DFT results

## substitutional chlorine on the selenium sublattice of a suspended 2H-WSe₂ monolayer at 2% compressive biaxial strain
rev-vdW-DF2 results
remark: such values missed their lab check
transition level above valence band (+1/0): 1.04 eV
transition level below conduction band (+1/0): 0.51 eV
transition level relative to the vacuum level (+1/0): -4.20 eV
transition level above valence band (0/-1): 1.47 eV
transition level below conduction band (0/-1): 0.08 eV
transition level relative to the vacuum level (0/-1): -3.77 eV

## HfO₂ (polar orthorhombic Pca2₁) doped with Tb on 6.25% of the cation sublattice and charge-balanced by vacancies on 1.56% of O sites, σ = 0, Hf₃₀Tb₂O₆₃ SQS (one configuration), monodomain, direction 1 = longest axis, direction 3 = +P defined from the fluorite structure
hybrid DFT (HSE06) results
remark: not checked against measurements
piezoelectric constant d33: -1.7 pm/V
piezoelectric constant d31: -3.6 pm/V
piezoelectric constant d32: -1.7 pm/V
piezoelectric constant d15: -3.6 pm/V
piezoelectric constant d24: 5.5 pm/V
piezoelectric constant d33,f of a clamped film (along c): -3.17 pm/V

## amorphous In-Ga-Zn-O (In:Ga:Zn = 3:1:1), In atom (bonded to 5 O; 3.59 Å from the defect) at interstitial H (charge -1; as H on metal; nearest metals In at 1.9 Å, In at 1.9 Å, Ga at 3.2 Å, Ga at 3.3 Å and Ga at 3.3 Å)
DFT (r2SCAN) results
remark: not checked against measurements; a learned potential made the glass; usually not the lowest form at this charge; without the cell's charged background, about 0.2 eV higher per unit of positive charge; with the core hole its sign may differ
initial-state In 1s binding-energy shift (relative to its element's mean in the defect-free film): 0.32 eV
initial-state In 1s binding-energy shift (relative to the same atom without the defect): 0.00 eV

## glassy In₂O₃, O atom (bonded to 3 In; 3.56 Å from the defect) at interstitial H (charge -1; as a hydroxyl; nearest metals In at 2.5 Å, In at 2.7 Å, In at 2.9 Å, In at 2.9 Å and In at 3.1 Å)
LAK on r²SCAN geometries results
remark: such values missed their lab check; a learned potential made the glass; the structure isn't a minimum in HSE06; it may ionize in a larger cell; metals trap two of the electrons, and in HSE06 such forms are almost never as stable as charge +1
quadrupole coupling C_Q of ¹⁷O: 5.09 MHz